At the DD-r2SCAN + one-dimensional multiphonon theory with HSE06 coupling level, a potassium substitutional on aluminum (K(Al)) in w-aluminium nitride (net spin moment: 1 μB for charge -1, 0 μB for charge -2) (remark: from an extrapolated curve; other routes probably dominate; such values missed their lab check badly, and real capture can be far faster) shows a direct multiphonon capture cross-section at 300 K (hole capture at charge -2) of 2.6e-21 cm².